crystal; theory; remark; reaction energy with each species adsorbed separately [eV]
surface step BH2OC(CF3)(CHC(CF3)(O))* → BHOC(CF3)(CHC(CF3)(O))* + H* on the Ru(0001) surface; rev-vdW-DF2; not checked against measurements; -0.27